Relaxed structures from a DFT study of Cl2 adsorbed on bare Pt(111)

They can include metastable forms and reference structures, such as a clean host or a free molecule. Learned potentials proposed many of the starting structures, and made any amorphous part.

A slab (Cl2Pt64), relaxed in r2SCAN+rVV10 with the first 32 atoms held:
66
Lattice="11.1024 0 0 -5.5512 9.615 0 0 0 24" pbc="T T F"
Pt 0 1.603 5
Pt 2.776 1.603 5
Pt 5.551 1.603 5
Pt 8.327 1.603 5
Pt -1.388 4.006 5
Pt 1.388 4.006 5
Pt 4.163 4.006 5
Pt 6.939 4.006 5
Pt -2.776 6.41 5
Pt 0 6.41 5
Pt 2.776 6.41 5
Pt 5.551 6.41 5
Pt -4.163 8.814 5
Pt -1.388 8.814 5
Pt 1.388 8.814 5
Pt 4.163 8.814 5
Pt 1.388 0.801 7.266
Pt 4.163 0.801 7.266
Pt 6.939 0.801 7.266
Pt 9.715 0.801 7.266
Pt 0 3.205 7.266
Pt 2.776 3.205 7.266
Pt 5.551 3.205 7.266
Pt 8.327 3.205 7.266
Pt -1.388 5.609 7.266
Pt 1.388 5.609 7.266
Pt 4.163 5.609 7.266
Pt 6.939 5.609 7.266
Pt -2.776 8.012 7.266
Pt 0 8.012 7.266
Pt 2.776 8.012 7.266
Pt 5.551 8.012 7.266
Pt 5.557 0.011 9.51
Pt 11.092 0.012 9.497
Pt -1.388 2.434 9.539
Pt 1.38 2.399 9.497
Pt 4.153 2.425 9.497
Pt 6.949 2.416 9.493
Pt -2.77 4.827 9.509
Pt 0.002 4.816 9.493
Pt 2.779 4.825 9.498
Pt 5.549 4.832 9.499
Pt -4.14 7.22 9.549
Pt -1.385 7.229 9.526
Pt 1.377 7.212 9.533
Pt 4.171 7.235 9.501
Pt 2.8 0 9.557
Pt 2.748 9.6 9.555
Pt 5.539 1.712 11.748
Pt 0.109 6.431 11.729
Pt 0.014 1.605 11.815
Pt 8.325 1.63 11.807
Pt 2.749 1.694 11.812
Pt -1.386 3.922 11.78
Pt 1.424 4.02 11.766
Pt 6.905 4.044 11.761
Pt 4.162 4.059 11.806
Pt 2.83 6.44 11.794
Pt -2.89 6.505 11.793
Pt 5.506 6.454 11.814
Pt -4.218 8.89 11.815
Pt 4.185 8.852 11.822
Pt -1.459 8.956 11.818
Pt 1.45 8.909 11.851
Cl -1.441 5.601 13.549
Cl -0.008 8.844 13.764

A slab (Cl2Pt64), relaxed in r2SCAN+rVV10 with the first 32 atoms held:
66
Lattice="11.1024 0 0 -5.5512 9.615 0 0 0 24" pbc="T T F"
Pt 0 1.603 5
Pt 2.776 1.603 5
Pt 5.551 1.603 5
Pt 8.327 1.603 5
Pt -1.388 4.006 5
Pt 1.388 4.006 5
Pt 4.163 4.006 5
Pt 6.939 4.006 5
Pt -2.776 6.41 5
Pt 0 6.41 5
Pt 2.776 6.41 5
Pt 5.551 6.41 5
Pt -4.163 8.814 5
Pt -1.388 8.814 5
Pt 1.388 8.814 5
Pt 4.163 8.814 5
Pt 1.388 0.801 7.266
Pt 4.163 0.801 7.266
Pt 6.939 0.801 7.266
Pt 9.715 0.801 7.266
Pt 0 3.205 7.266
Pt 2.776 3.205 7.266
Pt 5.551 3.205 7.266
Pt 8.327 3.205 7.266
Pt -1.388 5.609 7.266
Pt 1.388 5.609 7.266
Pt 4.163 5.609 7.266
Pt 6.939 5.609 7.266
Pt -2.776 8.012 7.266
Pt 0 8.012 7.266
Pt 2.776 8.012 7.266
Pt 5.551 8.012 7.266
Pt 0.004 0.01 9.496
Pt 2.781 0.002 9.523
Pt 8.324 0.004 9.51
Pt 1.387 2.411 9.495
Pt 4.189 2.395 9.541
Pt 6.941 2.4 9.509
Pt 9.692 2.391 9.546
Pt -2.765 4.806 9.496
Pt 0.006 4.803 9.495
Pt 2.77 4.804 9.5
Pt 5.546 4.808 9.5
Pt -4.163 7.211 9.502
Pt -1.383 7.215 9.523
Pt 1.393 7.238 9.541
Pt 4.162 7.206 9.501
Pt -0.011 9.608 9.546
Pt 0.046 1.613 11.805
Pt 2.727 1.631 11.787
Pt 5.458 1.683 11.787
Pt 8.442 1.669 11.794
Pt -1.356 4.04 11.805
Pt 1.394 4.01 11.814
Pt 4.141 4.049 11.804
Pt 6.937 4.048 11.762
Pt -2.789 6.387 11.78
Pt 0.001 6.354 11.787
Pt 2.802 6.369 11.804
Pt 5.555 6.412 11.799
Pt 1.411 8.693 11.787
Pt -4.19 8.813 11.78
Pt -1.428 8.791 11.838
Pt 4.199 8.791 11.762
Cl 6.976 0.823 13.53
Cl -1.62 8.679 14.114

A slab (Cl2Pt64), relaxed in r2SCAN+rVV10 with the first 32 atoms held:
66
Lattice="11.1024 0 0 -5.5512 9.615 0 0 0 24" pbc="T T F"
Pt 0 1.603 5
Pt 2.776 1.603 5
Pt 5.551 1.603 5
Pt 8.327 1.603 5
Pt -1.388 4.006 5
Pt 1.388 4.006 5
Pt 4.163 4.006 5
Pt 6.939 4.006 5
Pt -2.776 6.41 5
Pt 0 6.41 5
Pt 2.776 6.41 5
Pt 5.551 6.41 5
Pt -4.163 8.814 5
Pt -1.388 8.814 5
Pt 1.388 8.814 5
Pt 4.163 8.814 5
Pt 1.388 0.801 7.266
Pt 4.163 0.801 7.266
Pt 6.939 0.801 7.266
Pt 9.715 0.801 7.266
Pt 0 3.205 7.266
Pt 2.776 3.205 7.266
Pt 5.551 3.205 7.266
Pt 8.327 3.205 7.266
Pt -1.388 5.609 7.266
Pt 1.388 5.609 7.266
Pt 4.163 5.609 7.266
Pt 6.939 5.609 7.266
Pt -2.776 8.012 7.266
Pt 0 8.012 7.266
Pt 2.776 8.012 7.266
Pt 5.551 8.012 7.266
Pt 8.324 0 9.497
Pt -1.389 2.406 9.498
Pt 1.375 2.411 9.495
Pt 4.171 2.405 9.507
Pt 6.948 2.399 9.5
Pt -0.003 4.807 9.498
Pt 2.794 4.797 9.54
Pt 5.553 4.8 9.507
Pt -4.156 7.213 9.507
Pt -1.379 7.206 9.5
Pt 1.387 7.214 9.498
Pt 4.151 7.218 9.495
Pt -5.532 9.604 9.54
Pt -2.773 9.607 9.507
Pt 5.534 0.01 9.583
Pt 8.31 4.817 9.582
Pt 2.74 1.623 11.732
Pt 5.516 6.43 11.732
Pt 5.585 1.528 11.796
Pt -0.021 1.631 11.814
Pt 8.369 1.579 11.784
Pt -1.329 3.972 11.821
Pt 1.352 4.01 11.814
Pt 7.021 4.014 11.796
Pt 4.057 4.067 11.792
Pt -2.742 6.335 11.796
Pt 0.042 6.386 11.784
Pt 2.754 6.439 11.814
Pt -1.306 8.822 11.796
Pt 1.447 8.78 11.82
Pt 4.128 8.818 11.814
Pt -4.27 8.875 11.792
Cl 5.548 3.205 13.595
Cl -2.777 8.015 13.595

A slab (Cl2Pt64), relaxed in rev-vdW-DF2 with the first 32 atoms held:
66
Lattice="11.1835 0 0 -5.5917 9.6852 0 0 0 24.1752" pbc="T T F"
Pt 0 1.615 5.037
Pt 2.796 1.615 5.037
Pt 5.591 1.615 5.037
Pt 8.388 1.615 5.037
Pt -1.398 4.035 5.037
Pt 1.398 4.035 5.037
Pt 4.193 4.035 5.037
Pt 6.99 4.035 5.037
Pt -2.796 6.457 5.037
Pt 0 6.457 5.037
Pt 2.796 6.457 5.037
Pt 5.592 6.457 5.037
Pt -4.193 8.878 5.037
Pt -1.398 8.878 5.037
Pt 1.398 8.878 5.037
Pt 4.193 8.878 5.037
Pt 1.398 0.807 7.319
Pt 4.193 0.807 7.319
Pt 6.99 0.807 7.319
Pt 9.786 0.807 7.319
Pt 0 3.228 7.319
Pt 2.796 3.228 7.319
Pt 5.592 3.228 7.319
Pt 8.388 3.228 7.319
Pt -1.398 5.65 7.319
Pt 1.398 5.65 7.319
Pt 4.193 5.65 7.319
Pt 6.99 5.65 7.319
Pt -2.796 8.07 7.319
Pt 0 8.07 7.319
Pt 2.796 8.07 7.319
Pt 5.592 8.07 7.319
Pt 5.576 0.009 9.645
Pt 8.385 -0.001 9.566
Pt -1.399 2.424 9.566
Pt 1.387 2.428 9.564
Pt 4.201 2.423 9.576
Pt 6.996 2.417 9.57
Pt -0.003 4.842 9.566
Pt 2.812 4.833 9.606
Pt 5.593 4.835 9.576
Pt 8.372 4.852 9.644
Pt -4.187 7.266 9.577
Pt -1.391 7.26 9.57
Pt 1.397 7.266 9.566
Pt 4.183 7.27 9.565
Pt -5.576 9.676 9.606
Pt -2.794 9.678 9.576
Pt 2.761 1.634 11.818
Pt 5.557 6.477 11.818
Pt 5.621 1.544 11.879
Pt -0.02 1.642 11.893
Pt 8.427 1.592 11.864
Pt -1.345 4.005 11.899
Pt 1.364 4.039 11.893
Pt 7.065 4.045 11.879
Pt 4.093 4.093 11.875
Pt -2.766 6.386 11.879
Pt 0.039 6.434 11.863
Pt 2.776 6.484 11.893
Pt 1.451 8.848 11.899
Pt -4.295 8.936 11.875
Pt -1.322 8.888 11.879
Pt 4.16 8.882 11.893
Cl 5.587 3.23 13.703
Cl -2.8 8.075 13.703

A slab (Cl2Pt64), relaxed in vdW-DF2 with the first 32 atoms held:
66
Lattice="11.6431 0 0 -5.8215 10.0832 0 0 0 25.1688" pbc="T T F"
Pt 0 1.681 5.244
Pt 2.911 1.681 5.244
Pt 5.821 1.681 5.244
Pt 8.732 1.681 5.244
Pt -1.456 4.201 5.244
Pt 1.456 4.201 5.244
Pt 4.366 4.201 5.244
Pt 7.277 4.201 5.244
Pt -2.911 6.722 5.244
Pt 0 6.722 5.244
Pt 2.911 6.722 5.244
Pt 5.821 6.722 5.244
Pt -4.366 9.243 5.244
Pt -1.456 9.243 5.244
Pt 1.456 9.243 5.244
Pt 4.366 9.243 5.244
Pt 1.456 0.84 7.62
Pt 4.366 0.84 7.62
Pt 7.277 0.84 7.62
Pt 10.188 0.84 7.62
Pt 0 3.361 7.62
Pt 2.911 3.361 7.62
Pt 5.821 3.361 7.62
Pt 8.732 3.361 7.62
Pt -1.456 5.882 7.62
Pt 1.456 5.882 7.62
Pt 4.366 5.882 7.62
Pt 7.277 5.882 7.62
Pt -2.911 8.402 7.62
Pt 0 8.402 7.62
Pt 2.911 8.402 7.62
Pt 5.821 8.402 7.62
Pt 2.943 5.021 9.947
Pt -5.789 10.063 9.947
Pt -1.427 2.513 9.953
Pt 1.489 2.499 9.951
Pt 4.421 2.49 9.968
Pt 7.316 2.497 9.977
Pt 0.019 5.019 9.953
Pt 5.874 5.007 9.967
Pt -4.311 7.532 9.968
Pt -1.417 7.538 9.977
Pt 4.4 7.541 9.952
Pt 1.483 7.555 9.954
Pt -2.858 10.048 9.968
Pt 2.93 10.06 9.953
Pt -2.901 5.034 10.131
Pt 0.01 10.076 10.131
Pt 2.995 1.628 12.32
Pt 8.933 1.561 12.342
Pt 4.374 4.194 12.29
Pt 0.201 6.602 12.342
Pt 5.906 6.67 12.32
Pt -4.359 9.236 12.29
Pt 5.986 1.52 12.449
Pt 0.121 1.621 12.384
Pt -1.24 4.074 12.425
Pt 1.564 4.121 12.384
Pt 7.496 4.135 12.448
Pt -2.746 6.561 12.449
Pt 3.031 6.663 12.385
Pt 1.67 9.115 12.425
Pt -1.236 9.176 12.448
Pt 4.475 9.162 12.385
Cl 6.415 3.015 14.42
Cl -2.317 8.057 14.42

A slab (Cl2Pt64), relaxed in RPBE with the first 32 atoms held:
66
Lattice="11.2922 0 0 -5.6461 9.7794 0 0 0 24.4104" pbc="T T F"
Pt 0 1.63 5.085
Pt 2.824 1.63 5.085
Pt 5.646 1.63 5.085
Pt 8.469 1.63 5.085
Pt -1.412 4.074 5.085
Pt 1.412 4.074 5.085
Pt 4.234 4.074 5.085
Pt 7.058 4.074 5.085
Pt -2.824 6.52 5.085
Pt 0 6.52 5.085
Pt 2.823 6.52 5.085
Pt 5.646 6.52 5.085
Pt -4.234 8.965 5.085
Pt -1.412 8.965 5.085
Pt 1.412 8.965 5.085
Pt 4.234 8.965 5.085
Pt 1.412 0.815 7.39
Pt 4.234 0.815 7.39
Pt 7.058 0.815 7.39
Pt 9.881 0.815 7.39
Pt 0 3.26 7.39
Pt 2.823 3.26 7.39
Pt 5.646 3.26 7.39
Pt 8.469 3.26 7.39
Pt -1.412 5.705 7.39
Pt 1.412 5.705 7.39
Pt 4.234 5.705 7.39
Pt 7.058 5.705 7.39
Pt -2.824 8.149 7.39
Pt 0 8.149 7.39
Pt 2.823 8.149 7.39
Pt 5.646 8.149 7.39
Pt 5.626 0.012 9.746
Pt 8.466 0 9.654
Pt -1.413 2.448 9.655
Pt 4.242 2.447 9.667
Pt 7.064 2.441 9.661
Pt 1.4 2.452 9.651
Pt -0.003 4.89 9.655
Pt 2.842 4.879 9.698
Pt 5.648 4.882 9.667
Pt 8.449 4.901 9.745
Pt -4.227 7.337 9.667
Pt -1.406 7.331 9.662
Pt 1.41 7.338 9.655
Pt 4.223 7.341 9.652
Pt -5.627 9.768 9.698
Pt -2.821 9.771 9.667
Pt 2.782 1.653 11.925
Pt 5.605 6.543 11.925
Pt 5.677 1.559 11.999
Pt 8.514 1.605 11.973
Pt -0.02 1.658 12.005
Pt -1.355 4.042 12.012
Pt 1.377 4.078 12.005
Pt 4.132 4.134 11.991
Pt 7.135 4.083 11.999
Pt -2.792 6.448 11.999
Pt 0.044 6.494 11.973
Pt 2.803 6.547 12.005
Pt 1.468 8.932 12.011
Pt -4.337 9.024 11.991
Pt -1.334 8.973 11.999
Pt 4.201 8.968 12.005
Cl 5.657 3.252 13.856
Cl -2.811 8.144 13.856
